amorphous HfO2 with 6.7 OH/nm², reaction Hf(NMe2)4 → HfC8H24N4(H)* (in which the surface's O-H bond parts, with what it took from the surface in brackets; Hf(NMe2)4 = tetrakis(dimethylamido)hafnium) at a full inhibitor layer of butyl(dimethylamino)dimethylsilane (bound by SiMe2(nBu)(NMe2) + H* → SiC6H15* + C2H7N; 2.5 per nm²), 1.19 nm² surface unit cell, gas-phase pressure of 10 Pa | transition-state theory on HSE06-D3(BJ)//r²SCAN+rVV10 (remark: not checked against measurements; a product has no bond to the surface, and might desorb; one patch of a glass that a learned potential made; the product can fall back, so it assumes a further step that takes 1 s; with estimated vibrations) | log10 of the net rate per site in s⁻¹, ignoring competing reactions (150 °C): -22.5 | log10 of the net rate per site in s⁻¹, ignoring competing reactions (250 °C): -22.2 | log10 of the net rate per site in s⁻¹, ignoring competing reactions (350 °C): -22.0
bare Cu(111) slab, reaction Ru(tmm)(CO)3 → Ru(tmm)(CO)2* + CO* (Ru(tmm)(CO)3 = tricarbonyl(trimethylenemethane)ruthenium) at a full inhibitor layer of 1-hexyne (bound by BuCCH → C6H9* + ½ H2; 6.1 per nm²), 1.48 nm² surface unit cell, gas-phase pressure of 10 Pa | transition-state theory on r²SCAN+rVV10 (remark: not checked against measurements; a surface atom is drawn up, over an unknown barrier; from a constrained structure, not a true saddle; its electronic state is in doubt; the final products' energy is unknown; with estimated vibrations) | log10 of the net rate per site in s⁻¹, ignoring competing reactions (150 °C): -40.2 | log10 of the net rate per site in s⁻¹, ignoring competing reactions (250 °C): -32.7 | log10 of the net rate per site in s⁻¹, ignoring competing reactions (350 °C): -27.6
bare W(110) slab, tetrakis(dimethylamido)hafnium adsorbed on a full inhibitor layer of (tert-butyl)(dimethylamino)dimethylsilane (bound by SiMe2(tBu)(NMe2) → SiC8H20N* + ½ H2; 2.0 per nm²), 1.48 nm² surface unit cell, gas-phase pressure of 10 Pa | transition-state theory on rev-vdW-DF2//r²SCAN+rVV10 (remark: not checked against measurements; with estimated vibrations) | log10 of the equilibrium fractional coverage by the intact molecule, ignoring reactions (250 °C): -10.1
amorphous SiO2 with a methylated surface, used as a model of SiOCH, having 2.8 Si-CH3 and 1.4 OH per square nanometer, (1,3-cyclohexadiene)(methylcyclopentadienyl)iridium adsorbed, simulation cell cross-section 1.45 nm² | transition-state theory on rev-vdW-DF2//r²SCAN+rVV10 (remark: not checked against measurements; one patch of a glass that a learned potential made; the slab may have a lower form) | Arrhenius activation energy of molecular desorption (250 °C): 0.58 eV | log10 of the rate constant of molecular desorption in s⁻¹ (150 °C): 10.9 | log10 of the rate constant of molecular desorption in s⁻¹ (250 °C): 12.2 | log10 of the rate constant of molecular desorption in s⁻¹ (350 °C): 13.1